Calculated properties

With r²SCAN on HSE06 geometries, we obtain for the complex formed by P incorporated on the Si sublattice and Mg incorporated on the Si sublattice (P(Si)–Mg(Si)) in α-quartz SiO2 (P3221) (charge 0, spin 1/2, about C1 symmetry, nucleus: O with 1 Si at 1.58 Å and 1 Mg at 1.86 Å, 2.81 Å from the atom with the most spin) (remark: HSE06, which gave the structure, may spread the hole too far) a ¹⁷O nuclear quadrupole coupling e²Qq/h of 3.12 MHz and an integrated spin magnetization in the atom's Voronoi volume of 0.196 electrons.

Calculations on the complex formed by H at an interstitial site and Ti incorporated on the Hf sublattice (H(i)–Ti(Hf)) in m-HfO2 (charge 0, spin 1/2, about C1 symmetry, nucleus: O with 1 H at 1.80 Å, 2 Hf at 2.05 to 2.11 Å and 1 Ti at 2.09 Å, 2.09 Å from the atom with the most spin) with r²SCAN on HSE06 geometries yield a ¹⁷O nuclear quadrupole coupling e²Qq/h of -0.97 MHz and an integrated spin magnetization in the atom's Voronoi volume of 0.012 electrons.

With r²SCAN on HSE06 geometries, we obtain for interstitial O in alpha-Al2O3 (R-3c) (charge +2, spin 1, about C1 symmetry, nucleus: O with 4 Al at 1.91 to 2.18 Å and 1 O at 2.11 Å, 2.11 Å from the atom with the most spin) (remark: a lower, rearranged state exists; the ground state is unsure) a ¹⁷O nuclear quadrupole coupling e²Qq/h of -7.24 MHz and an integrated spin magnetization in the atom's Voronoi volume of 0.523 electrons.